According to DFT (PBEsol), AgCuO4 (Amm2) has an average volume per atom of 10 A^3/atom.
According to DFT-LDA, MgHF (F-43m) has a static dielectric constant ε0 of 11.